DFT results

## Cd₂Mg₅S₄Se₃ (R3m, no. 160)
r2SCAN results
theoretical band gap: 2.04 eV

## ZrSi₄C₅ (R3m, no. 160), on the lattice of TiSi4C5
optB88-vdW results
theoretical band gap: 0.70 eV

## MoMnIr2 (P4/mmm)
v2-sregTM results
remark: doubtful
theoretical band gap: 0.00 eV

## CsKCu₂C₄ (P4/mmm, no. 123)
HSEsol results
theoretical band gap: 3.00 eV